orthorhombic GaBN₂ (space group Pmm2, No. 25), on the lattice of AlBN2 by vdW-DF => average electron effective mass 0.53 m_0